Computed values

CH3C(CH3)O on Ni(111) | optB88-vdW//rev-vdW-DF2 (remark: the same calculation in rev-vdW-DF2 missed its lab check) | adsorption energy (negative if bound) -0.83 eV | formation energy (against CH4(g), H2O(g) and H2(g)) 1.98 eV
In-doped polar orthorhombic ZrO2 (Pca2₁) with In on 6.25% of cation sites and charge-compensating vacancies on 1.56% of O sites, (111) film at -2% biaxial strain, one quasi-random Zr30In2O63 cell | LDA (remark: not checked against measurements) | mean static permittivity (at fixed strain) 23.9 | static permittivity normal to the film (at fixed strain) 24.8 | mean optical permittivity 5.44 | static permittivity along the long axis a (at fixed strain) 19.9 | static permittivity along b (at fixed strain) 24.5 | static permittivity along the polar axis c (at fixed strain) 27.1
HI adsorbed on Al-terminated Al3Ta(110) | RPBE//rev-vdW-DF2 (remark: the same calculation in rev-vdW-DF2 missed its lab check; some starts fell apart, so it may be short-lived) | adsorption energy (negative if bound) 0.01 eV
gaseous Ni(C2Me2)(CO)2, name: (2-butyne)dicarbonylnickel | ωB97M-V without VV10//ωB97X-D3(BJ) | dipole moment 1.82 D